Nb4WSi3 in I4/mcm, (310) surface
functional: DFT-r2SCAN
surface energy per unit area: 2.6 J m⁻²

NaHf4N5 in Immm, (011) surface
functional: DFT-r2SCAN
surface energy per unit area: 1.5 J m⁻²

4H-niobium diselenide
functional: r²SCAN+rVV10
B_0: 45 GPa
measured: NbSe2 (P63/mmc): bulk modulus = 41 GPa

Sb8Se9S3 in P-1, P on Se's site
functional: the study of a defect (r²SCAN+rVV10, against HSE06's band edges)
E_form (mid-gap Fermi level, growth conditions favoring the defect): 0.64 eV